{"compound": "rhombohedral Ba₂LaO₆Ru", "space_group": "No. 148", "system": "300 K", "method": "r²SCAN", "lattice component of thermal conductivity (κl) [W/m-K]": 1.4, "κL (isotopically pure) [W/m-K]": 1.4, "κL at 100 nm grain size [W/m-K]": 1.4, "lattice thermal diffusivity (D_lat) [mm²/s]": 0.64, "heat capacity at constant volume (Cv) [MJ/(m³ K)]": 2.22, "heat-capacity-weighted anharmonic linewidth-to-frequency ratio in percent": 4.2}
{"compound": "tetragonal Cu₂La₂O₂STe", "space_group": "No. 99", "system": "Mn_Cu defect, at the chemical potential limit most favorable to the defect", "method": "r²SCAN with HSE06 band edges", "formation energy in the +1 charge state with the Fermi level at the valence band maximum [eV]": 0.00}
{"compound": "tetragonal AuCu₅Pd₂", "space_group": "No. 139", "method": "r²SCAN", "abs(CQ) for Au [MHz]": 176, "highest nuclear quadrupole resonance frequency of gold [MHz]": 88.2}
{"compound": "MoN (101̄0) with a TiN (001) overlayer", "method": "r²SCAN+rVV10", "contact angle [deg]": 39}
{"compound": "a-Al₀.₇Ca₀.₃O₁.₃₅ on top of 3C-SiC", "method": "r²SCAN", "remark": "a learned potential made the glass; this method failed its lab check", "gate insulator density ρ_ins [g/cm^3]": 2.845, "insulator ε∞": 2.716}
{"compound": "orthorhombic Ba₂P", "space_group": "No. 64", "method": "r²SCAN+rVV10", "energy above hull (E_hull) [meV atom⁻¹]": 23, "cohesive energy [eV per atom]": 3.70, "density of states at the Fermi energy [per eV per atom]": 0.22, "Sommerfeld constant without mass enhancement [mJ/(mol K²)]": 1.56, "density [g/cm^3]": 3.45}
{"compound": "VCoIr", "space_group": "P63/mmc", "method": "r²SCAN", "EFG tensor eigenvalue Vzz for Ir [×10²¹ V/m²]": -15.1, "asymmetry parameter of the electric field gradient at Ir": 0.00, "abs(CQ) for Ir [MHz]": 297, "highest nuclear quadrupole resonance frequency of iridium [MHz]": 149}
{"compound": "monoclinic O₆Pb₄Ti", "space_group": "No. 9", "system": "negative charge carriers (e⁻)", "method": "r²SCAN+SOC", "max. power factor/τ (T = 900 K) [×10¹⁰ W/(m K² s)]": 18}
{"compound": "orthorhombic CoPt₅", "space_group": "No. 65", "method": "r²SCAN", "interband ε2 at 0.5 eV": 123, "interband ε2 at 0.75 eV": 82, "interband ε2 at 1 eV": 68, "interband ε2 at 1.25 eV": 51, "interband ε2 at 1.5 eV": 39, "interband ε2 at 2 eV": 26}
{"compound": "orthorhombic AgSe₂Y", "space_group": "No. 19", "method": "HSE06+SOC", "Seebeck coefficient S of the undoped material at 900 K [μV K⁻¹]": 131}
{"compound": "orthorhombic PPbRbS₄", "space_group": "No. 19", "system": "300 K", "method": "r²SCAN+rVV10", "lattice component of thermal conductivity (κl) [W/m-K]": 0.41, "κL (isotopically pure) [W/m-K]": 0.41, "κL at 100 nm grain size [W/m-K]": 0.38, "lattice thermal diffusivity (D_lat) [mm²/s]": 0.29, "heat capacity at constant volume (Cv) [MJ/(m³ K)]": 1.39, "heat-capacity-weighted anharmonic linewidth-to-frequency ratio in percent": 7.0}
{"compound": "YCu2ScO2Se2", "space_group": "P4mm", "method": "r²SCAN", "electron polaron mass [m_e]": 3.1}
{"compound": "Pnma SnS (100) with a Pnnm PtGe₂ (010) overlayer", "method": "r²SCAN+rVV10 with HSE06 band edges", "remark": "this method failed a lab check: a barrier's change between two metals on one substrate", "Schottky barrier to the conduction band [eV]": 0.38}
{"compound": "Cu2MnGeTe2S2", "space_group": "Fmm2", "method": "r²SCAN+SOC", "magnetocrystalline anisotropy constant [MJ/m³]": 0.015, "magnetic anisotropy energy (MAE) [meV per magnetic atom]": 0.018}
{"compound": "antifluorite dilithium oxide", "system": "Cuᵢ defect", "method": "DD-RSH-CAM", "remark": "further charges may be stable", "(+/0) charge transition level above the VBM [eV]": 7.88, "(+/0) charge transition level below the CBM [eV]": 1.24, "(0/-) charge transition level below the CBM [eV]": 0.79}
{"compound": "PdAg2Au", "space_group": "I4/mmm", "method": "r²SCAN", "EFG tensor eigenvalue Vzz for Au [×10²¹ V/m²]": 7.75, "asymmetry parameter of the electric field gradient at Au": 0.00, "abs(CQ) for Au [MHz]": 102, "highest nuclear quadrupole resonance frequency of gold [MHz]": 51.2}
{"compound": "hexagonal Co₂Ga₃IrZr₃", "space_group": "No. 189", "system": "193Ir Mössbauer spectrum", "method": "r²SCAN", "Ir quadrupole splitting [mm/s]": 4.78, "EFG tensor eigenvalue Vzz for Ir [×10²¹ V/m²]": 31.0, "asymmetry parameter of the electric field gradient at Ir": 0.00}
{"compound": "rhombohedral MnNZn", "space_group": "No. 160", "method": "r²SCAN+SOC", "μ_orb of Mn (spins ∥ [1 0.50 −0.66]) [μ_B]": -0.004, "Mn orbital magnetic moment (spin quantization axis along b) [μ_B]": 0.001}
{"compound": "hexagonal Ca₂In₃Pt", "space_group": "No. 194", "method": "r²SCAN", "EFG tensor eigenvalue Vzz for Pt [×10²¹ V/m²]": -0.33, "asymmetry parameter of the electric field gradient at Pt": 0.00}
{"compound": "monoclinic lithium metatitanate", "system": "negative charge carriers (e⁻)", "method": "HSE06+SOC", "max. power factor/τ (T = 600 K) [×10¹⁰ W/(m K² s)]": 27}
{"compound": "triclinic CuF₆U", "space_group": "No. 2", "method": "r²SCAN+U shifted to the HSE06 gap", "absorption coefficient at 589 nm from direct transitions [per μm]": 20}
{"compound": "gamma-manganese tetraphosphide", "system": "As_P defect, 4a (0.2, 0.25, 0.44), allowed μi giving the lowest defect ΔHf", "method": "r²SCAN with HSE06 band edges", "formation energy ΔEf with the Fermi level at the center of the bandgap [eV]": 0.27}
{"compound": "ZB gallium monoarsenide", "system": "Ca_Ga defect, at the chemical potential limit most favorable to the defect", "method": "r²SCAN with HSE06 band edges", "formation energy ΔEf with the Fermi level at the center of the bandgap [eV]": 2.07}
{"compound": "trigonal As₂O₆Pb", "space_group": "No. 162", "system": "Mo_As defect", "method": "r²SCAN with HSE06 band edges", "(0/-) charge transition level above the VBM [eV]": 2.94, "(0/-) charge transition level below the CBM [eV]": 0.92}
{"compound": "orthorhombic Na₂O₆Si₂Zn", "space_group": "No. 43", "method": "r²SCAN", "remark": "signs depend on the cell's orientation", "electrooptic constant r42 [pm/V]": 0.27, "electrooptic constant r51 [pm/V]": 0.06}
{"compound": "monoclinic Ge₅SeTe₄", "space_group": "No. 12", "system": "negative charge carriers (e⁻)", "method": "HSE06+SOC", "thermopower at 900 K for a doping level of 1e+18 cm⁻³ [μV K⁻¹]": 65, "thermopower at 900 K for a doping level of 1e+19 cm⁻³ [μV K⁻¹]": -148}
{"compound": "cubic CoCr", "space_group": "No. 221", "method": "r²SCAN", "partial DOS of Cr 3d states at EF per eV and Cr atom": 0.79, "partial DOS of Co 3d states at EF per eV and Co atom": 0.25}
{"compound": "tetragonal Ba₆Hf₅S₁₆", "space_group": "No. 139", "method": "HSE06+SOC", "Seebeck coefficient S of the undoped material at 600 K [μV K⁻¹]": -771}
{"compound": "monoclinic BiTeI (bismuth tellurium iodide)", "space_group": "No. 11", "system": "Mn_Bi defect", "method": "r²SCAN+rVV10 with HSE06 band edges", "(+/0) charge transition level above the VBM [eV]": 0.35, "(+/0) charge transition level below the CBM [eV]": 1.38}
{"compound": "rhombohedral NpO₂F₂ (neptunyl difluoride)", "space_group": "No. 166", "method": "r²SCAN+rVV10", "μ0M [T]": 0.15}
{"compound": "vertical MoO₃/Bi₂Te₃ heterostructure of monolayers", "method": "HSE06 with a spin-orbit shift", "remark": "unreliable, as it has next to no gap", "calculated band gap Eg of Bi₂Te₃ [eV]": 0.439, "calculated band gap Eg of MoO₃ [eV]": 3.037}
{"compound": "Co3Ir2", "space_group": "C2/m", "method": "r²SCAN", "root mean square displacement (RMSD) of Co along the crystallographic a axis at 298 K [Å]": 0.066, "Co rms displacement from equilibrium along b, ⟨u_b²⟩^(1/2), at 298 K [Å]": 0.068, "root-mean-square displacement of cobalt along the c axis at 298 K [Å]": 0.068, "root mean square displacement (RMSD) of Ir along the crystallographic a axis at 298 K [Å]": 0.064, "Ir rms displacement from equilibrium along b, ⟨u_b²⟩^(1/2), at 298 K [Å]": 0.061, "root-mean-square displacement of iridium along the c axis at 298 K [Å]": 0.060}